HgPbP14 [Pnma, no. 62], temperature: 300 | Boltzmann equation in PET-MAD, on a structure that the potential relaxed and DFT didn't | τ_4ph⁻¹/τ_tot⁻¹ for heat-carrying phonons at T = 300 K (machine-learned potential, Boltzmann equation): 6 % | phonon MFP at 50% of cumulative κ_L at 300 K from the Boltzmann transport equation with an MLIP: 16.3 nm | lattice contribution to the a-axis thermal conductivity at 300 K (MLFF + BTE): 0.65 W/m-K | lattice thermal conductivity κ_b at 300 K from BTE calculations with an ML potential: 6.40 W/m-K | phonon thermal conductivity along the c axis at 300 K from the BTE with an ML potential: 0.71 W/m-K